NV⁻ center in 3C-SiC with two Sn cap atoms and C at the side site under (+2, −1.3, −2)% strain
functional: r2SCAN energies of spin-polarised determinants
ΔE_ST (singlet minus triplet): 0.053 eV

singly negative NV centre in zinc-blende SiC with back-site tin, a lattice strain of (0, 0, +1)% and a nuclear spin bath of 2.1% ¹³C and 2.4% ²⁹Si
functional: r2SCAN broken-symmetry total energies
ΔE_ST (singlet minus triplet): 0.16 eV

NV⁻ in diamond ([¹³C] = 2.27%)
functional: r2SCAN with broken-symmetry determinants
ΔE_ST (singlet minus triplet): 0.29 eV